Calculated properties

Crystal	System	Functional	Ru-C bond length in the transition state (breaking bond) [angstrom]	Magnitude of the imaginary frequency at the transition state in the rigid-slab approximation [cm⁻¹]	Bader charge on the adsorbate in the transition state (net) [e]	Zero-point energy contribution to the forward activation barrier [eV]
reaction Ru(CH2CHCHCH2)(PhEt)* → Ru(CH2CHCHCH2)* + PhEt* on Ru(0001) precovered with 5.0 O per nm²	1.59 nm² cell, PhEt: ethylbenzene	rev-vdW-DF2	2.55	36	-0.13	0.02